| crystal | space group | theory | remark | alloy formation enthalpy from the P21/m parent compounds RbKAgP and RbKAgAs [meV/atom] |
|---|---|---|---|---|
| ordered RbKAgAs0.5P0.5 | Pm | WC | doubtful: it includes the strain energy of another functional's geometry | 0.605 |